{"formula": "amorphous In-Zn-O with In:Zn = 1:5", "case": "Zn atom (bonded to 4 O; 2.41 Å from the defect) at an O vacancy holding two H (charge +2; as one H on metal and a hydroxyl; the missing O was bonded to 3 In; nearest metals In at 2.1 Å, In at 2.2 Å, In at 2.9 Å, Zn at 3.5 Å and In at 3.6 Å)", "xc": "DFT-r2SCAN", "remark": "not checked against measurements; a learned potential made the glass; without the cell's charged background, about 0.2 eV higher per unit of positive charge; with the core hole its sign may differ", "initial-state Zn 1s binding-energy shift (relative to its element's mean in the defect-free film) [eV]": 0.09, "initial-state Zn 1s binding-energy shift (relative to the same atom without the defect) [eV]": 0.42}
{"formula": "reduced-density amorphous InGaZnO4 (ρ = 4.75 g cm⁻³)", "case": "Zn atom (bonded to 4 O and 1 H; to 4 O without the defect; 2.05 Å from the defect) at interstitial H (charge -1; as H on metal; nearest metals Ga at 1.6 Å, Zn at 2.1 Å, Ga at 3.2 Å, Zn at 3.4 Å and In at 3.7 Å)", "xc": "DFT-r2SCAN", "remark": "not checked against measurements; a learned potential made the glass; usually not the lowest form at this charge; without the cell's charged background, about 0.2 eV higher per unit of positive charge; with the core hole its sign may differ", "initial-state Zn 1s binding-energy shift (relative to its element's mean in the defect-free film) [eV]": -0.58, "initial-state Zn 1s binding-energy shift (relative to the same atom without the defect) [eV]": -0.02}
{"formula": "amorphous Ga-Zn oxide (Ga:Zn = 1:1)", "case": "Zn atom (bonded to 4 O; 1.83 Å from the defect) at an O vacancy (charge 0; the missing O was bonded to 1 Ga and 3 Zn; nearest metals Ga at 1.6 Å, Zn at 1.8 Å, Zn at 2.5 Å, Zn at 2.7 Å and Ga at 3.6 Å)", "xc": "DFT-r2SCAN", "remark": "not checked against measurements; a learned potential made the glass; with the core hole its sign may differ", "initial-state Zn 1s binding-energy shift (relative to its element's mean in the defect-free film) [eV]": 0.00, "initial-state Zn 1s binding-energy shift (relative to the same atom without the defect) [eV]": 0.17}
{"formula": "amorphous In-Zn oxide (In:Zn = 1:3)", "case": "Zn atom (bonded to 4 O; 2.88 Å from the defect) at interstitial H (charge -1; as H on metal; nearest metals Zn at 1.7 Å, Zn at 1.7 Å, Zn at 2.9 Å, In at 2.9 Å and Zn at 3.1 Å)", "xc": "DFT-r2SCAN", "remark": "not checked against measurements; a learned potential made the glass; usually not the lowest form at this charge; without the cell's charged background, about 0.2 eV higher per unit of positive charge; with the core hole its sign may differ", "initial-state Zn 1s binding-energy shift (relative to its element's mean in the defect-free film) [eV]": -0.24, "initial-state Zn 1s binding-energy shift (relative to the same atom without the defect) [eV]": -0.01}
{"formula": "amorphous Ga-Zn-O with Ga:Zn = 1:5", "case": "Zn atom (neighbours O at 1.94, 2.10 and 2.13 Å; H at 1.68 Å; nearest metal Zn at 2.71 Å; 1.68 Å from the defect) at interstitial H (charge -1; as H on metal; nearest metals Zn at 1.7 Å, Zn at 2.0 Å, Zn at 2.2 Å, Zn at 3.0 Å and Ga at 3.2 Å)", "xc": "DFT-r2SCAN", "remark": "not checked against measurements; a learned potential made the glass; usually not the lowest form at this charge; without the cell's charged background, about 0.2 eV higher per unit of positive charge; with the core hole its sign may differ", "initial-state Zn 1s binding-energy shift (relative to its element's mean in the defect-free film) [eV]": 0.18, "initial-state Zn 1s binding-energy shift (relative to the same atom without the defect) [eV]": -0.18}
{"formula": "amorphous In-Zn-O with In:Zn = 1:2", "case": "Zn atom (bonded to 4 O; 3.69 Å from the defect) at an O vacancy holding one H (charge -1; as H on metal; the missing O was bonded to 1 In and 3 Zn; nearest metals In at 1.9 Å, Zn at 1.9 Å, Zn at 2.3 Å, Zn at 2.4 Å and Zn at 3.6 Å)", "xc": "DFT-r2SCAN", "remark": "not checked against measurements; a learned potential made the glass; it may ionize in a larger cell; metals trap two of the electrons, and in HSE06 such forms are almost never as stable as charge +1; without the cell's charged background, about 0.2 eV higher per unit of positive charge; with the core hole its sign may differ", "initial-state Zn 1s binding-energy shift (relative to its element's mean in the defect-free film) [eV]": -0.03, "initial-state Zn 1s binding-energy shift (relative to the same atom without the defect) [eV]": 0.02}
{"formula": "amorphous In-Zn-O with In:Zn = 1:1", "case": "Zn atom (bonded to 5 O; 2.37 Å from the defect) at interstitial H (charge -1; as a hydroxyl; nearest metals Zn at 2.4 Å, Zn at 2.4 Å, Zn at 2.5 Å, In at 2.7 Å and In at 3.0 Å)", "xc": "DFT-r2SCAN", "remark": "not checked against measurements; a learned potential made the glass; it may ionize in a larger cell; metals trap two of the electrons, and in HSE06 such forms are almost never as stable as charge +1; without the cell's charged background, about 0.2 eV higher per unit of positive charge; with the core hole its sign may differ", "initial-state Zn 1s binding-energy shift (relative to its element's mean in the defect-free film) [eV]": 0.23, "initial-state Zn 1s binding-energy shift (relative to the same atom without the defect) [eV]": 0.01}
{"formula": "amorphous 1:2:1 indium-gallium-zinc oxide", "case": "Zn atom (bonded to 4 O; 3.90 Å from the defect) at an O vacancy holding one H (charge +1; as H on metal; the missing O was bonded to 1 In, 2 Ga and 1 Zn; nearest metals Ga at 1.8 Å, Ga at 2.1 Å, In at 2.2 Å, Zn at 2.4 Å and Zn at 3.6 Å)", "xc": "DFT-r2SCAN", "remark": "not checked against measurements; a learned potential made the glass; without the cell's charged background, about 0.2 eV higher per unit of positive charge; with the core hole its sign may differ", "initial-state Zn 1s binding-energy shift (relative to its element's mean in the defect-free film) [eV]": -0.04, "initial-state Zn 1s binding-energy shift (relative to the same atom without the defect) [eV]": 0.16}
{"formula": "amorphous 1:1:2 indium-gallium-zinc oxide", "case": "Zn atom (neighbours O at 1.94, 1.98 and 2.12 Å; H at 1.66 Å; nearest metal Zn at 2.89 Å; 1.66 Å from the defect) at an O vacancy holding one H (charge +1; as H on metal; the missing O was bonded to 1 Ga and 2 Zn; nearest metals Zn at 1.7 Å, Zn at 1.8 Å, Ga at 2.6 Å, Zn at 3.1 Å and Ga at 3.2 Å)", "xc": "DFT-r2SCAN", "remark": "not checked against measurements; a learned potential made the glass; without the cell's charged background, about 0.2 eV higher per unit of positive charge; with the core hole its sign may differ", "initial-state Zn 1s binding-energy shift (relative to its element's mean in the defect-free film) [eV]": 0.48, "initial-state Zn 1s binding-energy shift (relative to the same atom without the defect) [eV]": 0.71}
{"formula": "amorphous 2:1:2 indium-gallium-zinc oxide", "case": "Zn atom (bonded to 4 O; to 5 O without the defect; 2.44 Å from the defect) at an O vacancy (charge +2; the missing O was bonded to 2 In, 1 Ga and 1 Zn; nearest metals Ga at 2.1 Å, Zn at 2.4 Å, In at 2.4 Å, In at 2.6 Å and Ga at 3.2 Å)", "xc": "DFT-r2SCAN", "remark": "not checked against measurements; a learned potential made the glass; without the cell's charged background, about 0.2 eV higher per unit of positive charge; with the core hole its sign may differ", "initial-state Zn 1s binding-energy shift (relative to its element's mean in the defect-free film) [eV]": -0.01, "initial-state Zn 1s binding-energy shift (relative to the same atom without the defect) [eV]": 0.29}
{"formula": "amorphous In-Zn-O with In:Zn = 2:1", "case": "Zn atom (bonded to 5 O; 3.93 Å from the defect) at interstitial H (charge -1; as H on metal; nearest metals In at 1.9 Å, In at 2.1 Å, In at 3.6 Å, In at 3.7 Å and In at 3.8 Å)", "xc": "DFT-r2SCAN", "remark": "not checked against measurements; a learned potential made the glass; usually not the lowest form at this charge; without the cell's charged background, about 0.2 eV higher per unit of positive charge; with the core hole its sign may differ", "initial-state Zn 1s binding-energy shift (relative to its element's mean in the defect-free film) [eV]": -0.38, "initial-state Zn 1s binding-energy shift (relative to the same atom without the defect) [eV]": 0.12}
{"formula": "amorphous 1:1:4 indium-gallium-zinc oxide", "case": "Zn atom (bonded to 4 O; 3.73 Å from the defect) (the higher in shift of 2 such) at an O vacancy holding one H (charge +1; as H on metal; the missing O was bonded to 4 Zn; nearest metals Zn at 2.0 Å, Zn at 2.0 Å, Zn at 2.0 Å, Zn at 3.0 Å and Zn at 3.4 Å)", "xc": "DFT-r2SCAN", "remark": "not checked against measurements; a learned potential made the glass; without the cell's charged background, about 0.2 eV higher per unit of positive charge; with the core hole its sign may differ", "initial-state Zn 1s binding-energy shift (relative to its element's mean in the defect-free film) [eV]": -0.07, "initial-state Zn 1s binding-energy shift (relative to the same atom without the defect) [eV]": 0.03}
{"formula": "amorphous Ga-Zn-O with Ga:Zn = 2:1", "case": "Zn atom (bonded to 5 O; 2.41 Å from the defect) at interstitial H (charge -1; as a hydroxyl; nearest metals Zn at 2.4 Å, Zn at 2.5 Å, Zn at 2.6 Å, Zn at 2.8 Å and Ga at 2.8 Å)", "xc": "DFT-r2SCAN", "remark": "not checked against measurements; a learned potential made the glass; metals trap two of the electrons, and in HSE06 such forms are almost never as stable as charge +1; includes a lasting rearrangement of the glass; without the cell's charged background, about 0.2 eV higher per unit of positive charge; with the core hole its sign may differ", "initial-state Zn 1s binding-energy shift (relative to its element's mean in the defect-free film) [eV]": -0.26, "initial-state Zn 1s binding-energy shift (relative to the same atom without the defect) [eV]": 0.17}
{"formula": "amorphous Ga-Zn-O with Ga:Zn = 5:1", "case": "Zn atom (bonded to 4 O; 3.52 Å from the defect) at an O vacancy (charge 0; the missing O was bonded to 3 Ga; nearest metals Ga at 1.4 Å, Ga at 1.5 Å, Ga at 2.1 Å, Ga at 3.2 Å and Ga at 3.3 Å)", "xc": "DFT-r2SCAN", "remark": "not checked against measurements; a learned potential made the glass; with the core hole its sign may differ", "initial-state Zn 1s binding-energy shift (relative to its element's mean in the defect-free film) [eV]": 0.41, "initial-state Zn 1s binding-energy shift (relative to the same atom without the defect) [eV]": 0.32}
{"formula": "amorphous 2:2:1 indium-gallium-zinc oxide", "case": "Zn atom (bonded to 5 O; to 4 O without the defect; 3.75 Å from the defect) at interstitial H (charge -1; as H on metal; nearest metals Zn at 1.6 Å, In at 2.0 Å, In at 3.3 Å, Ga at 3.4 Å and In at 3.6 Å)", "xc": "DFT-r2SCAN", "remark": "not checked against measurements; a learned potential made the glass; usually not the lowest form at this charge; includes a lasting rearrangement of the glass; without the cell's charged background, about 0.2 eV higher per unit of positive charge; with the core hole its sign may differ", "initial-state Zn 1s binding-energy shift (relative to its element's mean in the defect-free film) [eV]": 0.19, "initial-state Zn 1s binding-energy shift (relative to the same atom without the defect) [eV]": 0.26}
{"formula": "amorphous 1:3:6 indium-gallium-zinc oxide", "case": "Zn atom (bonded to 4 O; 3.45 Å from the defect) at an O vacancy holding one H (charge -1; as H on metal; the missing O was bonded to 2 In, 1 Ga and 1 Zn; nearest metals In at 2.0 Å, Zn at 2.0 Å, Ga at 2.5 Å, In at 2.6 Å and Zn at 3.1 Å)", "xc": "DFT-r2SCAN", "remark": "not checked against measurements; a learned potential made the glass; the structure isn't a minimum in HSE06; metals trap two of the electrons, and in HSE06 such forms are almost never as stable as charge +1; includes a lasting rearrangement of the glass; without the cell's charged background, about 0.2 eV higher per unit of positive charge; with the core hole its sign may differ", "initial-state Zn 1s binding-energy shift (relative to its element's mean in the defect-free film) [eV]": 0.42, "initial-state Zn 1s binding-energy shift (relative to the same atom without the defect) [eV]": 0.19}